Calculated properties

[r2SCAN] AlPt3Ca2Ge4 [P-4m2, no. 115], neutral germanium interstitial (Ge_{i}), vs. pure elements, 30 atoms/cell: defect formation enthalpy ΔHf = 2.73 eV
[LDA] Sr5Si2As [I4/mcm], neutral Si vacancy, 32-atom cell, from the pure elements (remark: doubtful: it includes the strain energy of another functional's geometry): defect formation enthalpy ΔHf = 2.26 eV
[r²SCAN+rVV10] CoMo6Ti [C2/m, no. 12], neutral cobalt-on-molybdenum antisite (Co_{Mo}) (next to 2 Co, 10 Mo and 2 Ti), vs. pure elements, 24 atoms/cell (remark: doubtful: it includes the strain energy of another functional's geometry): defect formation enthalpy ΔHf = 0.38 eV
[optPBE-vdW] ordered GaTe0.125Se0.375S0.5 [Pm, no. 6], neutral tellurium-on-selenium antisite (Te_{Se}) (site 2 of 3), vs. pure elements, 32 atoms/cell (remark: doubtful: it includes the strain energy of another functional's geometry): defect formation enthalpy ΔHf = 0.79 eV
[HSE06] ordered ZrW0.5Mo0.5C2 [P2/m, no. 10], neutral molybdenum monovacancy (V_{Mo}), vs. pure elements, 32 atoms/cell (remark: doubtful: it includes the strain energy of another functional's geometry): defect formation enthalpy ΔHf = 4.81 eV
[SevenNet-l3i5 (machine-learned potential)] Ba2NiCu [R3m], neutral Ba vacancy (site 2 of 2), 28-atom cell, from the pure elements: defect formation enthalpy ΔHf = 1.29 eV
[LDA] Y5SbBi4 [Immm, no. 71], neutral bismuth monovacancy (V_{Bi}) (site 1 of 2), vs. pure elements, 30 atoms/cell (remark: doubtful: it includes the strain energy of another functional's geometry): defect formation enthalpy ΔHf = 3.40 eV
[r2SCAN] InAl4N5 [Imm2], neutral Al interstitial, 50-atom cell, from the pure elements: defect formation enthalpy ΔHf = 5.40 eV
[PBEsol] Ru3Co5Si8 [R3], neutral Ru-on-Co antisite (next to 7 Si), 32-atom cell, from the pure elements: defect formation enthalpy ΔHf = 0.13 eV
[LDA] V2ScB6 [P6/mmm, no. 191], neutral scandium-on-vanadium antisite (Sc_{V}), vs. pure elements, 27 atoms/cell (remark: doubtful: it includes the strain energy of another functional's geometry): defect formation enthalpy ΔHf = -0.67 eV
[PBEsol+D3] AlCsTe3 [P21/c, no. 14], neutral tellurium interstitial (Te_{i}), vs. pure elements, 40 atoms/cell (remark: doubtful: it includes the strain energy of another functional's geometry): defect formation enthalpy ΔHf = 0.36 eV
[r2SCAN] InGaAs2 [I-42m], neutral As vacancy (next to 1 Ga and 3 In), 32-atom cell, from the pure elements: defect formation enthalpy ΔHf = 2.72 eV